| crystal | space group | functional | result | experiment |
|---|---|---|---|---|
| Cs2PtS2 | Immm | PBE | density 5.82 g/cm³; energy above competing phases -46 meV/atom; cohesive energy 3.53 eV/atom | - |
| Y2MgSi2 | P4/mbm, tetragonal | r²SCAN | density 3.94 g/cm³; energy above competing phases -66 meV/atom; cohesive energy 4.64 eV/atom; states at Fermi level 0.29 per eV per atom | - |
| NbOCl2 (niobium oxide dichloride) | C2/m, monoclinic | PBE | density 3.10 g/cm³; cohesive energy 5.10 eV/atom | - |
| TlNbO4 | P2/c, monoclinic | r²SCAN | density 7.79 g/cm³; energy above competing phases -28 meV/atom; cohesive energy 5.35 eV/atom | - |
| La2Mn2O7 | Cmc2_1, orthorhombic | r²SCAN | density 6.38 g/cm³; cohesive energy 5.98 eV/atom | - |
| AgMnF3 | Pm-3m | r2SCAN+U | density 5.21 g/cm³; energy above competing phases 99 meV/atom | - |
| CsCl-type nickel beryllide | - | r²SCAN | density 6.48 g/cm³; cohesive energy 4.69 eV/atom; states at Fermi level 0.45 per eV per atom | density = 6.25 g/cm³ (B2) |
| LiMgGaF6 | P4_2nm, tetragonal | r²SCAN | density 3.78 g/cm³; energy above competing phases -19 meV/atom; cohesive energy 4.57 eV/atom | - |